Computed values

Ga3Al3Te2SeS3 (space group P31m); HSE06+D3(BJ); hole effective mass (harmonic mean over directions): 0.474 mₑ; arithmetic mean of the Voigt and Reuss shear moduli: 20.94 GPa; E_VRH: 52.59 GPa; ω_max(Γ) of the simulation cell: 427.0 cm^-1; ΔH_mix relative to GaAlTeS (P3m1) and GaAlSeS (P3m1): -1.235 meV/atom; ν_VRH: 0.256
ordered Mg0.75Zn0.25Se (space group P-43m); DFT-PBEsol; hole effective mass (harmonic mean over directions): 0.416 mₑ; arithmetic mean of the Voigt and Reuss shear moduli: 17.22 GPa; E_VRH: 46.47 GPa; stiffness matrix element C11: 64.75 GPa; stiffness matrix element C12: 44.50 GPa
KLi2AsBr6 (space group R-3); r²SCAN+SOC; hole effective mass (harmonic mean over directions): 2.699 mₑ
Ag2HgSiSTe3 (space group Cm); DFT (r2SCAN); hole effective mass (harmonic mean over directions): 0.234 mₑ
Na2ZrF6 (space group P-62m); r²SCAN+D3(BJ)-ATM (remark: doubtful); hole effective mass (harmonic mean over directions): 4.988 mₑ
CaAs2S4 (space group R-3m); rev-vdW-DF2 (remark: doubtful); hole effective mass (harmonic mean over directions): 2.999 mₑ
Ag2TiS3 (space group Cc); DFT (r2SCAN); hole effective mass (harmonic mean over directions): 1.134 mₑ; ω_max(Γ) of the simulation cell: 441.9 cm^-1
ScAlWO6 (space group P-31c); r²SCAN+D3(BJ); hole effective mass (harmonic mean over directions): 2.043 mₑ